{"formula": "amorphous SiO2 with 4.1 OH per nm²", "case": "C atom (in a molecule with no bond to the surface; bonded to 2 C and 2 Co) of intact adsorbed dicobalt hexacarbonyl tert-butylacetylene, coverage 0.69 per nm²", "xc": "PBEsol ΔSCF on r2SCAN+rVV10 geometries", "remark": "not checked against measurements; one small patch, and a learned potential made the glass; the surface is metastable, as it has a lower form", "core-level C 1s binding-energy shift (relative to C bonded to 2 C and 2 Co in gaseous CCTBA) [eV]": -0.65}